[r²SCAN] NdCu9Sn4 (I4/mcm): 5d-projected electron count per Nd site in the occupied bands = 2.4, occupied Nd 5d band center relative to the Fermi level = -2.46 eV, 3d-projected electron count per Cu site in the occupied bands = 9.8, occupied Cu 3d band center relative to the Fermi level = -3.52 eV, 5s-projected electron count per Sn site in the occupied bands = 1.5, occupied Sn 5s band center relative to the Fermi level = -8.36 eV